Computed values

At the r2SCAN with spin–orbit coupling level, valence-band holes in OsGe2 (No. 12) (remark: The undoped crystal's own electrons and holes change the coefficient by 10 μV/K or more up to 10²⁰ per cm³ at 300 K, up to 10²⁰ at 600 K and up to 10²¹ at 900 K, and the second set's often at heavier doping and lower temperature too. Those values hang on the overlap, and on giving electrons and holes the same relaxation time. HSE06 gives these bands a gap of 0.22 eV) shows a (S²σ/τ)_max at T = 300 K of 15 ×10¹⁰ W/(m K² s), a (S²σ/τ)_max at T = 600 K of 33 ×10¹⁰ W/(m K² s) and a (S²σ/τ)_max at T = 900 K of 46 ×10¹⁰ W/(m K² s).

At the r2SCAN with spin–orbit coupling level, ordered AgIn0.5Ga0.5TeSe (No. 5) (remark: The undoped crystal's own electrons and holes change the coefficient by 10 μV/K or more up to 10¹⁸ per cm³ at 600 K and up to 10¹⁹ at 900 K, and the second set's often at heavier doping and lower temperature too. Those values, of which some even have their sign reversed, hang on the gap, and on giving electrons and holes the same relaxation time. r2SCAN usually makes a gap too narrow. HSE06 gives these bands a gap of 0.99 eV) shows an intrinsic conductivity per unit relaxation time (σ/τ) at T = 300 K of 2.6e-05 ×10¹⁸ per Ω m s, an intrinsic conductivity per unit relaxation time (σ/τ) at T = 600 K of 0.016 ×10¹⁸ per Ω m s and an intrinsic conductivity per unit relaxation time (σ/τ) at T = 900 K of 0.18 ×10¹⁸ per Ω m s.

According to r2SCAN with spin–orbit coupling, In2TeSe2 (No. 12) (remark: The undoped crystal's own electrons and holes change the coefficient by 10 μV/K or more up to 10¹⁸ per cm³ at 600 K and up to 10¹⁹ at 900 K, and the second set's often at heavier doping and lower temperature too. Those values, of which some even have their sign reversed, hang on the gap, and on giving electrons and holes the same relaxation time. r2SCAN usually makes a gap too narrow. HSE06 gives these bands a gap of 0.91 eV) has a thermopower S (undoped, best-conducting direction, 600 K) of -52 μV K⁻¹, a thermopower S (undoped, best-conducting direction, 900 K) of -47 μV K⁻¹, an intrinsic Seebeck coefficient along the second most conductive axis at 600 K of -500 μV K⁻¹, an intrinsic Seebeck coefficient along the second most conductive axis at 900 K of -335 μV K⁻¹, a thermoelectric power of the undoped crystal along its least conducting principal axis at 600 K of -717 μV K⁻¹ and a thermoelectric power of the undoped crystal along its least conducting principal axis at 900 K of -552 μV K⁻¹.

According to DFT-r2SCAN, ScGeSbO6 (No. 102) has a F_vib(50 K) of 76 meV/atom, a F_vib(100 K) of 75 meV/atom, a F_vib(200 K) of 69 meV/atom, a F_vib(298 K) of 57 meV/atom, a F_vib(600 K) of -16 meV/atom and a F_vib(1000 K) of -167 meV/atom.